Computed values

crystal & system & functional & density of states within about 0.2 eV of the Fermi level [states/eV per atom] & energy relative to the unstrained cell [meV/atom] & mean in-plane stress, positive in tension [GPa] \\
\hline
V₂AlC MAX phase & -1% equibiaxial strain in (0001) & PBE & 0.567 & 2.855 & -3.620 \\